DFT results

According to GFN1-xTB (tight binding), rock salt indium mononitride (Fm-3m, no. 225) has an arithmetic mean of the Voigt and Reuss shear moduli of 71.91 GPa, an aggregate Young's modulus Y (VRH) of 180.7 GPa, an elastic modulus C11 of 288.1 GPa, an elastic modulus C12 of 41.67 GPa and an elastic modulus C44 of 49.36 GPa.
According to GGA-PBEsol, ordered Ta0.5Nb0.5Sb (Imm2, no. 44) (remark: doubtful) has an arithmetic mean of the Voigt and Reuss shear moduli of 52.87 GPa, an aggregate Young's modulus Y (VRH) of 141.2 GPa, an isotropic Poisson ratio (VRH) of 0.335, a vL (polycrystal) of 4.531 km/s, a S-wave velocity of the polycrystalline material of 2.257 km/s and a Debye characteristic temperature from elastic data of 274.6 K.
According to MACE-MPA-0 (machine-learned potential), CrTaNb2N4 (R-3m) has an arithmetic mean of the Voigt and Reuss shear moduli of 53.21 GPa, an aggregate Young's modulus Y (VRH) of 150.5 GPa, an elastic modulus C11 of 381.6 GPa, an elastic modulus C12 of 228.9 GPa, an elastic modulus C13 of 273.1 GPa and an elastic modulus C33 of 332.2 GPa.
At the CHGNet 0.3.0 (machine-learned potential) level, CuCl (copper monochloride) (Fm-3m, no. 225) shows an arithmetic mean of the Voigt and Reuss shear moduli of 11.46 GPa, an aggregate Young's modulus Y (VRH) of 32.24 GPa, a ΔE relative to the WZ phase of 163.5 meV atom⁻¹, an isotropic Poisson ratio (VRH) of 0.407, a vL (polycrystal) of 3.856 km/s and a S-wave velocity of the polycrystalline material of 1.527 km/s. Experiment gives CuCl (F-43m) a Young's modulus of 24.8 GPa. Experiment gives CuCl (zincblende, F-43m) a shear modulus of 8.78 GPa (Hill average from single-crystal stiffnesses, ultrasonic pulse), a Poisson's ratio of 0.396 (Hill average from single-crystal stiffnesses, ultrasonic pulse), a longitudinal speed of sound of 3.512 km/s (Hill average from single-crystal stiffnesses, ultrasonic pulse) and a transverse speed of sound of 1.456 km/s (Hill average from single-crystal stiffnesses, ultrasonic pulse).
At the PET-OMAD-S (machine-learned potential) level, Ge11Sn (Cm, no. 8) shows an arithmetic mean of the Voigt and Reuss shear moduli of 35.38 GPa, an aggregate Young's modulus Y (VRH) of 88.62 GPa, an isotropic Poisson ratio (VRH) of 0.252, a Vickers hardness HV from an empirical formula of 5.342 GPa, a vL (polycrystal) of 4.471 km/s and a S-wave velocity of the polycrystalline material of 2.573 km/s.
At the PET-OMat-S (machine-learned potential) level, Cs4RhAuC4 (P-3m1, no. 164) shows an arithmetic mean of the Voigt and Reuss shear moduli of 9.96 GPa, an aggregate Young's modulus Y (VRH) of 26.91 GPa, an elastic modulus C11 of 28.88 GPa, an elastic modulus C12 of 19.39 GPa, an elastic modulus C13 of 6.89 GPa and an elastic modulus C33 of 210.1 GPa.
At the r²SCAN level, half-Heusler HfPdSn shows an arithmetic mean of the Voigt and Reuss shear moduli of 64.48 GPa, an aggregate Young's modulus Y (VRH) of 167.1 GPa, an elastic modulus C11 of 205.1 GPa, an elastic modulus C12 of 101.8 GPa and an elastic modulus C44 of 74.78 GPa.
At the SevenNet-l3i5 (machine-learned potential) level, CuPtSb (F-43m) shows an arithmetic mean of the Voigt and Reuss shear moduli of 3.94 GPa, an aggregate Young's modulus Y (VRH) of 11.71 GPa, an elastic modulus C11 of 127.7 GPa, an elastic modulus C12 of 125.8 GPa, an elastic modulus C44 of 8.99 GPa and an isotropic Poisson ratio (VRH) of 0.485.
According to PET-OMat-S (machine-learned potential), FeCoPtNi (Pmmm) has an arithmetic mean of the Voigt and Reuss shear moduli of 96.25 GPa, an aggregate Young's modulus Y (VRH) of 244.7 GPa, an isotropic Poisson ratio (VRH) of 0.271, a vL (polycrystal) of 4.983 km/s, a S-wave velocity of the polycrystalline material of 2.792 km/s and a Debye characteristic temperature from elastic data of 399.8 K.
According to SevenNet-l3i5 (machine-learned potential), Li2TaNbO6 (Pmm2) has an arithmetic mean of the Voigt and Reuss shear moduli of 56.83 GPa and an aggregate Young's modulus Y (VRH) of 146.7 GPa.
According to EAM (force field), PtPdAu6 (P4/mmm, no. 123) has an arithmetic mean of the Voigt and Reuss shear moduli of 32.39 GPa, an aggregate Young's modulus Y (VRH) of 91.53 GPa, an elastic modulus C11 of 199.1 GPa, an elastic modulus C12 of 163.3 GPa, an elastic modulus C13 of 162.9 GPa and an elastic modulus C33 of 198.5 GPa.
According to PET-OMAD-S (machine-learned potential), ordered ZnS0.8Se0.2 (R3m, no. 160) has an arithmetic mean of the Voigt and Reuss shear moduli of 32.89 GPa and an aggregate Young's modulus Y (VRH) of 85.72 GPa.
According to Tersoff (force field), ordered Si0.5Ge0.5 (Imm2, no. 44) has an arithmetic mean of the Voigt and Reuss shear moduli of 56.11 GPa, an aggregate Young's modulus Y (VRH) of 138.3 GPa, an isotropic Poisson ratio (VRH) of 0.233, a Vickers hardness HV from an empirical formula of 8.472 GPa, a vL (polycrystal) of 6.401 km/s and a S-wave velocity of the polycrystalline material of 3.778 km/s.
According to GGA-PBE, ordered In0.5Al0.5N (R3m, no. 160) has an arithmetic mean of the Voigt and Reuss shear moduli of 74.54 GPa, an aggregate Young's modulus Y (VRH) of 191.9 GPa, an elastic modulus C11 of 263.9 GPa, an elastic modulus C12 of 92.72 GPa and an elastic modulus C13 of 78.80 GPa.
At the PET-OMat-S (machine-learned potential) level, ScGe3B3 (R3m, no. 160) shows an arithmetic mean of the Voigt and Reuss shear moduli of 20.59 GPa, an aggregate Young's modulus Y (VRH) of 57.25 GPa, an elastic modulus C11 of 126.2 GPa, an elastic modulus C12 of 79.08 GPa, an elastic modulus C13 of 39.69 GPa and an elastic modulus C33 of 220.1 GPa.
At the PET-OMAD-S (machine-learned potential) level, AgCd2CCl (Imma, no. 74) (Ima2 order) shows an arithmetic mean of the Voigt and Reuss shear moduli of 26.88 GPa, an aggregate Young's modulus Y (VRH) of 72.75 GPa, a largest normal-mode wavenumber at the simulation cell's Brillouin-zone center of 516.6 1/cm, a ΔE relative to the P4mm configuration of -6.879 meV atom⁻¹, an isotropic Poisson ratio (VRH) of 0.353 and a vL (polycrystal) of 4.089 km/s.
According to PET-OMAD-S (machine-learned potential), CuAl3 (P4/mmm, no. 123) has an arithmetic mean of the Voigt and Reuss shear moduli of 38.74 GPa, an aggregate Young's modulus Y (VRH) of 101.8 GPa, a structural energy difference relative to the P-3m1 form of -56.54 meV atom⁻¹, an isotropic Poisson ratio (VRH) of 0.313, a vL (polycrystal) of 5.885 km/s and a S-wave velocity of the polycrystalline material of 3.070 km/s.
At the MACE-MPA-0 (machine-learned potential) level, MgBe2As2 (P-3m1, no. 164) shows an arithmetic mean of the Voigt and Reuss shear moduli of 38.32 GPa, an aggregate Young's modulus Y (VRH) of 99.32 GPa, an elastic modulus C11 of 156.1 GPa, an elastic modulus C12 of 54.69 GPa, an elastic modulus C13 of 39.40 GPa and an elastic modulus C33 of 151.5 GPa.
According to MACE-MPA-0 (machine-learned potential), WVO4 (Cmmm, no. 65) (remark: not the ground state; doubtful: it relaxed to a cell whose proportions differ from the given one's by over 8%) has an arithmetic mean of the Voigt and Reuss shear moduli of 75.18 GPa, an aggregate Young's modulus Y (VRH) of 198.8 GPa, an isotropic Poisson ratio (VRH) of 0.322, a vL (polycrystal) of 6.324 km/s, a S-wave velocity of the polycrystalline material of 3.240 km/s and a Debye characteristic temperature from elastic data of 478.1 K.
At the PET-OMAD-S (machine-learned potential) level, ordered SnCdSe1.5Te0.5 (P4/mmm, no. 123) shows an arithmetic mean of the Voigt and Reuss shear moduli of 24.27 GPa, an aggregate Young's modulus Y (VRH) of 63.37 GPa, an elastic modulus C11 of 117.3 GPa, an elastic modulus C12 of 26.99 GPa, an elastic modulus C13 of 23.52 GPa and an elastic modulus C33 of 106.5 GPa.
According to PET-MAD-S 1.6+D3(BJ) (machine-learned potential), ordered InTe0.25Se0.5S0.25 (P3m1, no. 156) has an arithmetic mean of the Voigt and Reuss shear moduli of 15.03 GPa, an aggregate Young's modulus Y (VRH) of 38.34 GPa, an elastic modulus C11 of 65.83 GPa, an elastic modulus C12 of 22.33 GPa, an elastic modulus C13 of 12.86 GPa and an elastic modulus C33 of 39.23 GPa.
According to PET-OMAD-S (machine-learned potential), Mg3Zn4S2Se5 (R3m, no. 160) has an arithmetic mean of the Voigt and Reuss shear moduli of 21.12 GPa, an aggregate Young's modulus Y (VRH) of 56.44 GPa, an elastic modulus C11 of 92.55 GPa, an elastic modulus C12 of 42.02 GPa, an elastic modulus C13 of 35.81 GPa and an elastic modulus C33 of 104.0 GPa.
According to SevenNet-0 (machine-learned potential), CsLiTa2O6 (Pmm2) has an arithmetic mean of the Voigt and Reuss shear moduli of 22.81 GPa and an aggregate Young's modulus Y (VRH) of 55.98 GPa.
At the SevenNet-0+D3(BJ) (machine-learned potential) level, ordered Ga0.5Al0.5P0.5Sb0.5 (I2_12_12_1, no. 24) shows an arithmetic mean of the Voigt and Reuss shear moduli of 21.70 GPa and an aggregate Young's modulus Y (VRH) of 58.79 GPa.